Sc3GeS2 [Immm] was studied in PBEsol, where its E_form equals -1.66 eV/atom.
A neutral manganese-site vacancy in Co2MnSi [#123] (supercell of 32 atoms) was studied in r2SCAN+rVV10 (remark: doubtful: the average over energy may be far from the value at the Fermi level itself, and can even change the other way), where its spin polarization near the Fermi level equals 42.24 %.
Hf3Ir5 [#55] was studied in LAK, where its calculated E_gap equals 0.00 eV.
An oxygen dopant on a nitrogen site (site 3 of 3) in Ga4N3P [#6] (sublattice concentration 1/12) was studied in vdW-DF2 (remark: doubtful: it includes the strain energy of another functional's geometry), where its ΔE_sub equals -2.12 eV.
Within DD-RSH-CAM, a nickel dopant on a silver site in Ag2CO3 (silver(I) carbonate) [#11] (sublattice concentration 1/12) is found to have a calculated occupied-unoccupied gap of 1.190 eV, a total spin magnetic moment of the cell of 1 Bohr magnetons and a maximum spin magnetic moment on a single atom of 1.634 Bohr magnetons.
The (010) surface of Cs2SiH2F4 [C2/m] (8.8 Å film) was studied in r²SCAN, where its surface energy γ equals 0.42 J/m^2.
Within LDA, AsS2SeTl3 [#8] is found to have a S-wave velocity of the polycrystalline material of 1.206 km s⁻¹ and a Debye temperature from elastic constants of 137.1 K.
Within PBEsol, a bismuth dopant on a zirconium site in MgZrF6 (magnesium hexafluorozirconate) [#225] (sublattice concentration 1/4) is found to have a total spin magnetic moment of the cell of 1 Bohr magnetons and a maximum spin magnetic moment on a single atom of 0.183 Bohr magnetons.
Within PET-OMat-S (machine-learned potential), Co2CuZr2 [#127] is found to have a V/N of 15.5 Å3/atom.
Within HSE06, RbCl2 [I4/mmm] is found to have an a of 4.628 Å, a c of 21.68 Å, a crystallographic density D_x of 2.237 g/cm³, a mean distance to the closest neighbouring atom of 2.744 Å and an average Cl nearest-neighbor distance of 2.472 Å.
Within r²SCAN, the (110) CuHfTi surface [#129] (film thickness 6.5 Å) is found to have a surface energy γ of 2.12 J/m^2.
Within r2SCAN+SOC, the (110) surface of SnGe3 [Imm2] (11.9 Å film, hydrogen-capped) is found to have a calculated E_gap of 0.66 eV.
The (100) surface of TiSiC2 [P-4m2] (14.3 Å film) was studied in HSE06, where its calculated lowest direct bandgap equals 1.383 eV.
P substituting for Se (site 2 of 3) in Pt5Se6Te4 [P-1] (1 in 12) was studied in r2SCAN+rVV10 (remark: doubtful: it includes the strain energy of another functional's geometry), where its ΔE_sub equals 0.35 eV.
Within MGGAC, the (110) Ba2O7Ta2 surface [#12] (film thickness 6.2 Å) is found to have a calculated E_gap of 4.73 eV.
Within HSE06+D3(BJ), Sb substituting for Sn (next to 3 S and 3 Se) in SnGeSSe3 [P3m1] (16.7% Sb) is found to have a calculated max. energy gap near E_F of 0.238 eV and a calculated occupied-unoccupied gap of 0.000 eV.
An ultrathin sheet of HfPt2Se3Te3 [#8] (number of layers: 1) was studied in rVV10, where its E_form equals -0.45 eV/atom.
Within PBEsol, the (010) Co2Cr surface [#63] (film thickness 12.8 Å) is found to have a mean density of states in a window of roughly ±0.2 eV centred on E_F of 1.176 states/eV per atom, a spin polarization near the Fermi level of -7.60 % and a maximum spin magnetic moment on a single atom of 1.011 Bohr magnetons.
ClHIK [#6] was studied in r²SCAN, where its a equals 4.876 Å, its lattice parameter b equals 4.657 Å and its c equals 6.657 Å.
Within PET-OMat-S (machine-learned potential), a vanadium dopant on a tantalum site in C2HfTa [#166] (sublattice concentration 1/7) is found to have a ΔE_sub of 0.94 eV.
Within PET-OMat-S (machine-learned potential), the (010) surface of Hf2Ni2AlSb [I-42d] (10.5 Å film) is found to have a surface energy γ of 1.81 J/m^2.
Within r²SCAN, the (100) Cd2HgS2Te surface [#119] (film thickness 8.6 Å) is found to have a surface energy γ of 0.28 J/m^2.
Mg5Pd [#157] was studied in LDA, where its mean density of states in a window of roughly ±0.4 eV centred on E_F equals 0.385 states/eV per atom.
Within PBEsol, a tantalum dopant on a tungsten site in Cr2VW [#123] (sublattice concentration 1/8) is found to have a ΔE_sub of 0.11 eV.